Simulation summary

r2SCAN meta-GGA gives Cd₃Mg₃S₄Se₂ (P3m1, #156) a calculated smallest direct gap of 2.241 eV. TPSSh gives Mg₃CdZn₂Se₆ (P3m1, #156) a calculated smallest direct gap of 2.067 eV.